Computed values

RuGeO4 in Cmmm, on the lattice of RuWO4 | WC | density of states within about 0.2 eV of the Fermi level: 0.627 states/eV per atom
FeCoSi in P6_3/mmc | DFT (LDA) | density of states within about 0.2 eV of the Fermi level: 1.188 states/eV per atom | spin polarisation near the Fermi level: -37.48 % | largest spin moment on one atom: 1.568 μB
PuAl3 in R-3m, +3.6% uniaxial strain along [11-20] | MACE-MPA-0 (machine-learned potential) (remark: not the ground state) | energy relative to the unstrained cell: 7.120 meV/atom | uniaxial stress, positive in tension: 3.104 GPa
Ti6AlGa2N3 in C2/m, C2/m order with 67% unlike pairs | DFT-HSE06 | density of states within about 0.4 eV of the Fermi level: 0.316 states/eV per atom
AgZn2GaSe4 in I-42m | DFT-PBEsol | mean electron effective mass: 0.07 electron masses
KGaSnS4 in I-4 | SevenNet-l3i5 (machine-learned potential) | shear modulus (Hill average): 8.30 GPa | Young's modulus (Hill average): 21.58 GPa | elastic constant C11: 37.11 GPa | elastic constant C12: 11.90 GPa | elastic constant C13: 12.87 GPa | elastic constant C33: 20.01 GPa
B5N3As2 in Cm, +1% biaxial strain in the (001) plane | MACE-MPA-0 (machine-learned potential) (remark: doubtful: it relaxed to a cell whose proportions differ from the given one's by over 8%) | energy relative to the unstrained cell: 1.736 meV/atom | mean in-plane stress, positive in tension: 3.172 GPa
Ti2WCr3 in P4/mmm | MACE-MPA-0 (machine-learned potential) | elastic constant C44: 32.44 GPa | Poisson's ratio (Hill average): 0.367 | longitudinal speed of sound in a polycrystal: 5.592 km/s | transverse speed of sound in a polycrystal: 2.565 km/s | elastic Debye temperature: 356.4 K
CrTiN2 in Cm | MACE-MPA-0 (machine-learned potential) | highest zone-centre vibration of the computed cell: 448.7 cm⁻¹
Sr2CdO2I2 in C2/m | r2SCAN+rVV10 | volume: 25 Å³ per atom
NiMoF6 in R-3, +2.4% uniaxial strain along [0001] | evGW@r2SCAN | calculated band gap: 4.4 eV
CoSc2O in R-3m, -3% uniaxial strain along [0001] | HSEsol | calculated band gap: 0.0 eV